Computed values

Mn2N (space group Pnnm) by PBEsol => polycrystalline longitudinal sound velocity 7.254 km/s, transverse acoustic velocity vT in polycrystalline form 3.926 km/s, Debye temperature (elastic) 621.0 K
Ba3SiO5 (space group P-43m) by rigid-ion Morse (force field) => polycrystalline longitudinal sound velocity 4.439 km/s, transverse acoustic velocity vT in polycrystalline form 2.429 km/s, Debye temperature (elastic) 302.4 K
YLaPdCu (space group F-43m) by SevenNet-0 (machine-learned potential) => polycrystalline longitudinal sound velocity 3.408 km/s, transverse acoustic velocity vT in polycrystalline form 1.260 km/s, Debye temperature (elastic) 149.6 K
La4RuIrAg2 (space group Pm) by PBEsol => polycrystalline longitudinal sound velocity 3.017 km/s, transverse acoustic velocity vT in polycrystalline form 1.377 km/s, Debye temperature (elastic) 157.2 K
KPN2 (space group Fd-3m) by MACE-MPA-0 (machine-learned potential) => polycrystalline longitudinal sound velocity 9.482 km/s, transverse acoustic velocity vT in polycrystalline form 5.501 km/s, Debye temperature (elastic) 768.2 K
Ti2FeSn3 (space group Cmmm) by PBEsol (remark: not the ground state) => polycrystalline longitudinal sound velocity 4.830 km/s, transverse acoustic velocity vT in polycrystalline form 2.640 km/s, Debye temperature (elastic) 322.1 K
NbFeAs (space group F-43m) by PET-OMat-S+D3(BJ) (machine-learned potential) => polycrystalline longitudinal sound velocity 6.567 km/s, transverse acoustic velocity vT in polycrystalline form 3.702 km/s, Debye temperature (elastic) 496.7 K
InGaAl3Sb5 (space group Imm2) by PBEsol => polycrystalline longitudinal sound velocity 4.262 km/s, transverse acoustic velocity vT in polycrystalline form 2.382 km/s, Debye temperature (elastic) 253.5 K
KYRuH6 (space group F-43m) by MACE-MPA-0 (machine-learned potential) => polycrystalline longitudinal sound velocity 5.091 km/s, transverse acoustic velocity vT in polycrystalline form 2.825 km/s, Debye temperature (elastic) 423.5 K
ZrWFe2 (space group P4/mmm) by PBEsol => polycrystalline longitudinal sound velocity 5.029 km/s, transverse acoustic velocity vT in polycrystalline form 2.230 km/s, Debye temperature (elastic) 308.9 K
OsPdP (space group F-43m) by PET-OMat-S (machine-learned potential) => polycrystalline longitudinal sound velocity 5.232 km/s, transverse acoustic velocity vT in polycrystalline form 2.633 km/s, Debye temperature (elastic) 358.4 K
Ca2Cu4SeS3 (space group Cm) by PBEsol => polycrystalline longitudinal sound velocity 5.066 km/s, transverse acoustic velocity vT in polycrystalline form 2.565 km/s, Debye temperature (elastic) 332.3 K
BaSrAl4S4Se4 (space group C222) by HSE12s => polycrystalline longitudinal sound velocity 4.170 km/s, transverse acoustic velocity vT in polycrystalline form 2.394 km/s, Debye temperature (elastic) 265.7 K
CaSrSi (space group F-43m) by PET-MAD-S 1.6+D3(BJ) (machine-learned potential) => polycrystalline longitudinal sound velocity 5.126 km/s, transverse acoustic velocity vT in polycrystalline form 3.018 km/s, Debye temperature (elastic) 310.1 K
Hf4Sn2Bi3Sb3 (space group Fmm2) by PBEsol => polycrystalline longitudinal sound velocity 3.634 km/s, transverse acoustic velocity vT in polycrystalline form 1.946 km/s, Debye temperature (elastic) 223.5 K
MgZnCd2STe3 (space group Pm) by PBEsol => polycrystalline longitudinal sound velocity 3.599 km/s, transverse acoustic velocity vT in polycrystalline form 1.772 km/s, Debye temperature (elastic) 191.3 K